DFT results

## scotlandite (PbSO$_{3}$)
DFT (LDA) results
remark: doubtful: it includes the strain energy of another functional's geometry
formation energy: -1.65 eV atom⁻¹
experiment: PbSO3 (phase not stated): formation enthalpy = -669.9 kJ/mol (298 K)

## YVRu$_{2}$ (space group P4/mmm, no. 123), (110) face, thickness t = 4.4 Å
DFT (PBEsol) results
surface energy γ: 1.73 J m-2

## AlInGaAs$_{3}$ (space group P1, no. 1)
LAK results
remark: doubtful: it includes the strain energy of another functional's geometry
formation energy: -0.49 eV atom⁻¹

## CdAs (space group Pbca, no. 61), (010) face, thickness t = 11.7 Å
DFT (PBEsol) results
average nearest-neighbor distance: 2.547 Å
film thickness (nucleus to nucleus): 9.477 Å
shortest nearest-neighbor distance: 2.453 Å

## ZrGeO$_{4}$ (space group I4$_{1}$/a, no. 88), (001) face, thickness t = 5.3 Å
HSE06@PBE results
VBM depth below vacuum: 8.72 eV

## SnSi$_{3}$ (space group R$\bar{3}$m, no. 166), Al$_{Sn}$, 1/8 substitution
DFT (r2SCAN) results
lattice parameter a: 4.017 Å
lattice parameter c: 39.91 Å
average distance from the impurity site to the 4 nearest atoms: 2.435 Å
relative change in volume per atom: -1.290 %

## fluorite-type TiH$_{2}$, (111) face, thickness t = 5.1 Å
PW91 results
remark: doubtful: it includes the strain energy of another functional's geometry
surface energy γ: 1.26 J m-2

## Ni$_{3}$Cu (space group I4/mmm, no. 139), (100) face, thickness t = 3.5 Å
DFT (PBE) results
average nearest-neighbor distance: 2.405 Å
film thickness (nucleus to nucleus): 2.172 Å
shortest nearest-neighbor distance: 2.383 Å

## Co3Ga (space group P63/mmc)
SevenNet-l3i5 (machine-learned potential) results
V/N: 11.4 Å^3/atom

## Sn$_{4}$S$_{4}$SeTe$_{3}$ (space group R3m, no. 160), Sn$_{Te}^{0}$, 24-atom simulation cell, with respect to the elemental phases
DFT (PBEsol) results
formation energy: 0.30 eV

## Ru$_{5}$Rh (space group C2/m, no. 12), (100) face, thickness t = 6.5 Å
DFT (r2SCAN) results
theoretical E$_{gap}$: 0.00 eV

## Mn$_{2}$CoNi (space group P4/mmm, no. 123), (110) face, thickness t = 8.1 Å
DFT (PBE) results
density of states within about 0.2 eV of the Fermi energy: 1.089 states/eV per atom
spin polarization near the Fermi level: 34.13 %
maximum local spin moment: 3.541 μB